{"formula": "α-cristobalite SiO2(101) with a single-silanol density of 4.9 nm⁻²", "case": "reaction O-WCl5* + NH3 → O-WCl4(NH2)* + HCl (co-reactant's ligand exchange; following O-H* + WCl6 → O-WCl5* + HCl; the grafted W is bonded to one O of the surface), 1.63 nm² cell", "xc": "HSE06-D3(BJ)//r2SCAN+rVV10", "remark": "not checked against measurements", "binding energy of the reactant to the surface (negative if bound) [eV]": -0.67, "ΔE_rxn (separated reactants → separated products) [eV]": -0.13, "energy of the adsorbed products relative to the separated reactants, prior to desorption [eV]": -0.40, "volatile by-product desorption energy [eV]": 0.26}
{"formula": "hydroxylated monoclinic ZrO2(-111), with 4.5 bridging OH per nm²", "case": "reaction O-H* + Si2Cl6 → O-Si(SiCl3)Cl2* + HCl (first ligand exchange; SiCl3 = trichlorosilyl), 1.33 nm² cell", "xc": "r2SCAN+rVV10", "remark": "not checked against measurements; includes a rearrangement of the surface", "binding energy of the reactant to the surface (negative if bound) [eV]": -2.51}
{"formula": "bare (110)-oriented rutile GeO2 surface", "case": "etch step Cl2(g) → Cl (on 1 Ge) + Cl (on 1 O) (Cl2 breaking its Cl-Cl bond), 1.07 nm² cell", "xc": "rev-vdW-DF2//r2SCAN+rVV10", "remark": "not checked against measurements; sensitive to the slab's thickness", "adsorption energy ΔE_ads of the unreacted species (more negative = more strongly bound) [eV]": -0.53, "ΔE_rxn from isolated reactants to product [eV]": -0.53}
{"formula": "Cl-terminated Si(111) with one Cl per top-layer Si atom", "case": "etch step (*Si)3SiCl + Br2(g) → (*Si)2SiBrCl + *SiBr (Br2 breaking the Si-Si back bond), 1.15 nm² cell", "xc": "RPBE//r2SCAN+rVV10", "remark": "not checked against measurements", "adsorption energy E_ads prior to reaction, with negative values for exothermic adsorption [eV]": 0.11}
{"formula": "bare (100) facet of MgO", "case": "ligand transfer O* + WOF4 → O-WOF3* + F*, which hands F to a top Mg atom (originally bonded to 5 O), 1.41 nm² cell", "xc": "rev-vdW-DF2//r2SCAN+rVV10", "remark": "not checked against measurements", "adsorption energy E_ads prior to reaction, with negative values for exothermic adsorption [eV]": -2.41, "reaction energy referenced to the separated reactants [eV]": -0.21}
{"formula": "bare rutile TiO2(110)", "case": "reaction H2S → SH* + H* (dissociative adsorption), 1.15 nm² cell", "xc": "rev-vdW-DF2//r2SCAN+rVV10", "remark": "not checked against measurements; sensitive to the slab's thickness", "E_ads of the unreacted molecule (negative = bound) [eV]": -0.73, "energy of reaction, from isolated reactants to product [eV]": -0.85}
{"formula": "SnO2(110) (rutile) with a fluorinated surface of 4.7 terminal and 4.7 bridging F per square nanometre", "case": "etch step *SnF2 + HCl(g) → *SnF2-Cl + H (on 1 O) (HCl splitting its H-Cl bond), at a site with one Sn that starts bonded to O at 2.02, O at 2.02, O at 2.03, O at 2.03, F at 2.08 and F at 2.08 Å, 1.29 nm² cell", "xc": "HSE06-D3(BJ)//r2SCAN+rVV10", "remark": "not checked against measurements; may be too low, as electrons may enter the slab's coarsely sampled conduction band; sensitive to the slab's thickness", "adsorption energy ΔE_ads of the unreacted species (more negative = more strongly bound) [eV]": -0.33}
{"formula": "3C-SiC(001)-2×1:H", "case": "reaction SiH2Cl2(g) + H* → SiH2Cl* + HCl(g) (exchange with a surface group; the two bonds swap partners) at a surface Si atom, 1.52 nm² cell", "xc": "HSE06-D3(BJ)//r2SCAN+rVV10", "remark": "not checked against measurements", "E_ads of the unreacted molecule (negative = bound) [eV]": -0.44, "ΔE_rxn from the separated reactants to the separated products [eV]": 0.58, "ΔE_rxn from the separated reactants to the adsorbed products, prior to desorption [eV]": 0.47, "energy of desorption of the gaseous product [eV]": 0.10}
{"formula": "Cl-covered Ge(001)-2×1", "case": "reaction GeH4(g) + Cl* → GeH3* + HCl(g) (exchange with a surface group; the two bonds swap partners) at a surface Sn atom next to Ge, 2.56 nm² cell", "xc": "ωB97M-V//r2SCAN+rVV10", "remark": "not checked against measurements", "E_ads of the unreacted molecule (negative = bound) [eV]": -0.24, "ΔE_rxn from the separated reactants to the separated products [eV]": -0.05, "ΔE_rxn from the separated reactants to the adsorbed products, prior to desorption [eV]": -0.18, "energy of desorption of the gaseous product [eV]": 0.14}
{"formula": "Ge(110), with one H on each top Ge atom", "case": "etch step (*Ge)(*GeH)2Ge(OCH3) + H2O(g) → (*Ge)(*GeH)Ge(OCH3)(OH) + *GeH2 (H2O breaking the Ge-Ge chain bond), 1.36 nm² cell", "xc": "r2SCAN+rVV10", "remark": "not checked against measurements", "adsorption energy ΔE_ads of the unreacted species (more negative = more strongly bound) [eV]": -0.29, "ΔE_rxn from isolated reactants to product [eV]": 0.90}
{"formula": "β-ZrF4(100) with one added ZrF4 unit", "case": "ligand transfer F* + TiCl4 → Cl* + TiFCl3, which hands Cl to the added Zr atom (originally bonded to 6 F; already with 1 Cl in place of as many F), 1.54 nm² cell", "xc": "ωB97M-V//r2SCAN+rVV10", "remark": "not checked against measurements", "adsorption energy E_ads prior to reaction, with negative values for exothermic adsorption [eV]": -1.14, "ΔE_rxn (separated reactants → separated products) [eV]": 0.06, "ΔE_rxn (separated reactants → adsorbed products, before desorption) [eV]": -0.91, "ΔE_des of the gaseous product [eV]": 0.97}
{"formula": "clean (2×2)-reconstructed InP(111)A surface", "case": "reaction AsH3(g) → AsH2* + H* (dissociative adsorption; AsH2 goes to the In atom and H to the P atom) at two bonded surface atoms (bare In and bare P), 1.80 nm² cell", "xc": "RPBE//r2SCAN+rVV10", "remark": "not checked against measurements", "E_ads of the unreacted molecule (negative = bound) [eV]": 0.03, "energy of reaction, from isolated reactants to product [eV]": -0.45}